DFT results

Compound	Case	Method	Remark	Result
breakdown of CH3OH* into CH3* and OH* on an Mo(110) surface carrying a preadsorbed O layer of 10.7 atoms per nm²	supercell area of 1.12 nm²	optB88-vdW//rev-vdW-DF2	the same calculation in rev-vdW-DF2 missed its lab check on clean surfaces' barriers; the layer has a lower arrangement that the search missed	activation barrier from the adsorbed reactant 1.31 eV; reverse activation barrier from the separately adsorbed products 2.57 eV; energy of the transition state relative to the gas-phase reactant 0.22 eV; energy of the transition state less that on the clean surface, both relative to the gas 0.07 eV
the reaction Rh(hfac)(CO)* → Rh(hfac)* + CO* on Rh(100)	hfac: hexafluoroacetylacetonate	rev-vdW-DF2	this method missed its lab check	activation barrier from the adsorbed reactant 0.46 eV
TaBr4–Br bond-breaking step TaBr5* → TaBr4* + Br* on Al-terminated Al3Ta(110) with 5.0 C2H5 nm⁻² preadsorbed	supercell area of 1.4 nm²	optB88-vdW//rev-vdW-DF2	the same calculation in rev-vdW-DF2 missed its lab check on clean surfaces' barriers; the layer rearranges into a higher form than its reference, and a lower one may exist	activation barrier from the adsorbed reactant 0.68 eV; energy of the transition state relative to the gas-phase reactant -0.04 eV
reaction Ni(iPr-dad)* → Ni(CH3CH(CH3)NCHCHNC(CH3)CH3)* + H* on Ni/Si-terminated NiSi(010) (axes b < a < c)	iPr-dad: 1,4-diisopropyl-1,4-diazabutadiene	rev-vdW-DF2	this method missed its lab check; the surface itself rearranges	activation barrier from the adsorbed reactant 0.64 eV
reaction Ru(acac)2(CO)2* → Ru(acac)2(CO)* + CO* on Al/Ru-terminated RuAl(110)	acac: acetylacetonate	optB88-vdW//rev-vdW-DF2	the same calculation in rev-vdW-DF2 missed its lab check	activation barrier from the adsorbed reactant 0.38 eV; energy of the transition state relative to the gas-phase reactant -2.63 eV
surface reaction cyclo[CH(CH3)CH2CH2CH2CH2]* → cyclo[C(CH3)CH2CH2CH2CH2]* + H* over the Si-terminated (210) facet of HfSi (axes b < c < a)	-	optB88-vdW//rev-vdW-DF2	the same calculation in rev-vdW-DF2 missed its lab check	activation barrier from the adsorbed reactant 1.13 eV; energy of the transition state relative to the gas-phase reactant 0.37 eV
AlH(CH3)Cl* → AlH(CH3)* + Cl* on Al/Cu-terminated η2-CuAl(001) (axes b < c < a)	-	optB88-vdW//rev-vdW-DF2	the same calculation in rev-vdW-DF2 missed its lab check	activation barrier from the adsorbed reactant 0.40 eV; energy of the transition state relative to the gas-phase reactant -1.70 eV
reaction Hf(HCl)CpNCl* → HfCpNCl* + HCl* on Hf/N-terminated HfN(100)	-	r2SCAN+rVV10//rev-vdW-DF2	the same calculation in rev-vdW-DF2 missed its lab check; an earlier saddle may be higher; a reactant or product has no intact minimum	activation barrier from the adsorbed reactant 0.67 eV
reaction Ni(CH3C(CH2)CH3)Cl* → NiCl* + CH3C(CH2)CH3* on Al-terminated Ni2Al3(10-11)	-	rev-vdW-DF2	this method missed its lab check	activation barrier from the adsorbed reactant 0.71 eV
Si2Cl6* → 2SiCl3* step on Si-terminated Mo3Si(110) + 5.9 Br/nm²	supercell area of 1.35 nm²	optB88-vdW//rev-vdW-DF2	the same calculation in rev-vdW-DF2 missed its lab check on clean surfaces' barriers; the layer rearranges into a higher form than its reference, and a lower one may exist; a lower path may have been missed; further bonds break past the saddle	activation barrier from the adsorbed reactant 2.36 eV; energy of the transition state relative to the gas-phase reactant 1.77 eV
the reaction Al(Me-amd)Cl* → AlCl* + Me-amd* on Al/Cu-terminated θ-CuAl2(101)	Me-amd: N,N'-dimethylacetamidinate	optB88-vdW//rev-vdW-DF2	the same calculation in rev-vdW-DF2 missed its lab check; the surface itself rearranges; DFT didn't follow the whole path	activation barrier from the adsorbed reactant 0.49 eV
reaction Mo((CH3)3CN)2(N(CH3)2)2* → Mo((CH3)3CN)(N(CH3)2)2* + (CH3)3CN* on Si-terminated tetragonal MoSi2(112) precovered with 4.8 H per nm²	supercell area of 1.65 nm²	r2SCAN+rVV10//rev-vdW-DF2	the same calculation in rev-vdW-DF2 missed its lab check on clean surfaces' barriers	activation barrier from the adsorbed reactant 1.73 eV; energy of the transition state relative to the gas-phase reactant -1.52 eV
reaction Al(dmap)I2* → Al(dmap)I* + I* on Al/Ni-terminated NiAl(110)	dmap: 1-dimethylamino-2-propoxide	r2SCAN+rVV10//rev-vdW-DF2	the same calculation in rev-vdW-DF2 missed its lab check; a bond is so stretched that an adsorbate may be little more than its pieces; the barrier may be too low, as DFT didn't follow the whole path	activation barrier from the adsorbed reactant 0.10 eV
scission of surface-bound CH3CO into surface-bound CH3 and CO on Ir(100)	-	optB88-vdW//rev-vdW-DF2	the same calculation in rev-vdW-DF2 missed its lab check	activation barrier from the adsorbed reactant 1.32 eV
SiH3CH3* → CH3* + SiH3* step on Si-terminated TaSi2(10-12) already holding 7.9 CH3O* per nm²	supercell area of 1.53 nm²	RPBE//rev-vdW-DF2	the surface itself rearranges; the layer rearranges into a lower form than its reference; an adsorbed state may be short-lived; it may split as it lands; the layer has a lower arrangement that the search missed; the barrier may be too high, as the path starts above the reactants' lowest state; counts from the reactant's rearranged layer; the top may be too high, as its layer is in a higher form than the reactant's; the search may have missed a lower arrangement of the layer; may include a further rebuilding of the surface; the reactant is unbound in this method, so this means little	activation barrier from the adsorbed reactant 5.09 eV
reaction Ru(chd)(CO)3* → Ru(CO)3* + chd* on Ru(10-15) precovered with 5.9 NH per nm²	1.69 nm² cell, chd: 1,3-cyclohexadiene	RPBE//rev-vdW-DF2	the layer rearranges into a higher form than its reference, and a lower one may exist; an adsorbed state may be short-lived; the search may have missed a lower arrangement of the layer; DFT didn't follow the whole path	activation barrier from the adsorbed reactant 1.99 eV